Computed values

Within TASK, C6H12O6Re2S2 (space group P-1, triclinic) (under an applied pressure of 2 GPa) (remark: doubtful) is found to have a CBM effective mass of 5.98 m_e.
Within rev-vdW-DF2, AlSbSe (space group P21/m, monoclinic) is found to have a CBM effective mass of 0.62 m_e.
ZnSn3O4 (space group Amm2, orthorhombic) was studied in vdW-DF3-opt2, where its CBM effective mass equals 0.39 m_e.
Within HISS, C32H30O8S2 (space group P-1, triclinic) (under an applied pressure of 1.5 GPa) (remark: doubtful: the k-points may have missed a band edge, or a crossing of bands) is found to have a CBM effective mass of 3.57 m_e.